DFT results

Q: What does PBE+D3(BJ) give for Bi2TeI (R-3m) (-0.75% isotropic strain within the (0001) plane)?
A: The average volume per atom is 36.4 Å³ per atom.

Q: What does DFT-LDA give for MnWSn (P63/mmc) (in the unit cell of MnFeSn)?
A: The magnetization M is 0.65 Bohr magnetons per atom.